1. Sn2PbSi (R3m): PET-OMAD-S (machine-learned potential) lowest optical-branch frequency at the BZ center (negative for an imaginary mode) 30.09 cm-1